Computed values

## MgP₂ (space group Cmce), Sb-on-P substitution (3-fold site), substituted fraction x = 1/48
evGW0@PBEsol results
theoretical maximum gap around the Fermi energy: 1.102 eV
theoretical HOMO-LUMO energy gap ΔE_HL: 1.102 eV

## CaIrNiP₂ (space group I4̄m2)
r2SCAN+rVV10 results
average DOS within approximately ±0.2 eV of the Fermi level: 0.582 states/eV per atom

## TaMo₇ (space group P4/mmm), neutral Mo vacancy (site 4 of 4), cell size N_atoms = 32
PBEsol results
average DOS within approximately ±0.4 eV of the Fermi level: 0.595 states/eV per atom

## AcZnAsO (space group P4/nmm), (101) face, 7.6 Å slab
r2SCAN results
ionization energy: 4.34 eV

## Na₂TlAs (space group P2₁/m), neutral H interstitial defect, 32-atom simulation cell, with respect to the elemental phases
MACE-MPA-0 (machine-learned potential) results
formation enthalpy: 0.14 eV

## rubidium hafnium chloride, thin (101̄1)-oriented layer, t_film ≈ 12 Å, surface ∥ parent {111}_cubic
mTASK results
electron affinity: 1.63 eV

## Heusler Rh₂NiSn
HSE12 results
average DOS within approximately ±0.2 eV of the Fermi level: 0.754 states/eV per atom
spin polarization near the Fermi level: -84.81 %
largest atomic spin magnetic moment: 1.235 Bohr magnetons

## Nb₄VIr₅ (space group P4/mmm), (110) face, 4.0 Å slab
rev-vdW-DF2 results
remark: doubtful: it includes the strain energy of another functional's geometry
surface energy: 2.99 J/m²

## Mn₂FeGa (space group F4̄3m), (110) face, 4.0 Å slab
HSE06 results
remark: doubtful: it includes the strain energy of another functional's geometry
surface energy: 0.67 J/m²

## MnCo (space group Pmma), (100) face, 9.7 Å slab
PBEsol results
average DOS within approximately ±0.2 eV of the Fermi level: 1.325 states/eV per atom

## HfTiMoNi (space group P4mm), (110) surface, 4.5 Å film
HISS+SOC results
vacuum work function: 4.14 eV

## AsNF₂ (space group Cmc2₁)
r2SCAN+D3(BJ) results
heat of formation: -1.09 eV per atom

## SmScSi (space group I4/mmm)
HSE12s results
theoretical band gap: 0.00 eV

## Co₂Pd₇Ni₅ (space group P3m1), Ag-on-Ni substitution (site 5 of 5), dopant: Ag, 20%
r2SCAN+rVV10 results
average DOS within approximately ±0.4 eV of the Fermi level: 0.949 states/eV per atom
spin polarization near the Fermi level: -60.60 %
M_tot per cell: 9.426 Bohr magnetons
largest atomic spin magnetic moment: 2.205 Bohr magnetons

## molybdenum monoboride (space group I4₁/amd), (100) face, 4.7 Å slab
HSE06 results
remark: doubtful: it includes the strain energy of another functional's geometry
surface energy: 4.00 J/m²

## Rh₂Si (space group Pnma), (100) face, 8.0 Å slab
HSE06 results
remark: doubtful: it includes the strain energy of another functional's geometry
surface energy: 2.36 J/m²

## InSiTe₃ (space group P3̄1m), Ru-on-In substitution, substituted fraction x = 1/6
HSE06 results
remark: doubtful
M_tot per cell: 0.500 Bohr magnetons
largest atomic spin magnetic moment: 0.115 Bohr magnetons

## MgAg₂SnSe₄ (space group C2)
r2SCAN results
harmonic mean of the directional hole effective masses: 0.308 mₑ
median energy of optical transitions: 4.631 eV

## RuO2 (space group C2/m)
vdW-DF-cx results
remark: doubtful: it includes the strain energy of another functional's geometry
heat of formation: -1.13 eV per atom
expt.: RuO2 (P42/mnm): formation enthalpy -72.8 kcal/mol (298 K)

## Mg₂CdZnO₄ (space group Cm), neutral Cd on the Zn site, cell size N_atoms = 32
r2SCAN results
theoretical maximum gap around the Fermi energy: 1.575 eV
theoretical HOMO-LUMO energy gap ΔE_HL: 1.575 eV

## stannite Cu₂HgSnTe₄, Mn-on-Hg substitution, substituted fraction x = 1/4
r2SCAN results
ΔE_sub: -0.72 eV

## Sc₃In₂AlN₆ (space group P3̄m1), P-on-N substitution (site 3 of 3), substituted fraction x = 1/18
rSCAN results
remark: doubtful: it includes the strain energy of another functional's geometry
ΔE_sub: 2.50 eV

## LiErS₂ (space group R3̄m)
MS-PBEl results
magnetic moment: 0.75 μ_B/atom

## Hf₆NbC₇ (space group R3̄m), neutral C vacancy (site 4 of 4), 42-atom simulation cell, with respect to the elemental phases
r2SCAN+rVV10 results
formation enthalpy: 1.53 eV

## Ni3AuSn6 (space group R-3m)
r2SCAN+rVV10 results
volume per atom: 19.5 Å³ per atom

## lead(II) sulfide (space group P2₁/m), Au-on-Pb substitution (6-fold site), substituted fraction x = 1/16
r2SCAN results
lattice parameter a: 5.899 Å
b-axis length: 3.994 Å
c: 10.16 Å
average of the 6 shortest interatomic distances from the doping site: 3.083 Å
lattice volume change on a per-atom basis: -1.560 %

## CsNaZnS₂ (space group C2/c)
PBEsol results
heat of formation: -1.05 eV per atom

## Zn6SeTe5 (space group Pm), neutral Te vacancy (site 4 of 5), 24-atom cell
optPBE-vdW results
theoretical maximum gap around the Fermi energy: 0.533 eV
theoretical HOMO-LUMO energy gap ΔE_HL: 0.533 eV

## TiTaGe (space group I4/mmm)
r2SCAN results
lattice parameter a: 3.796 Å
c: 14.18 Å

## AgCu4 (space group P4/nmm)
HSE12s results
theoretical band gap: 0.00 eV

## ordered MoSe₁.₅Te₀.₅, neutral Te vacancy in a sheet, cell size N_atoms = 36
HSE06 results
out-of-plane distance between the outermost atoms: 3.659 Å
average outward relaxation of the first-neighbor shell around the defect: -0.045 Å
largest atomic shift in the host crystal: 0.163 Å

## lithium orthoantimonate (space group P2/c), (110) face, 7.6 Å slab
HSE06 results
surface energy: 1.56 J/m²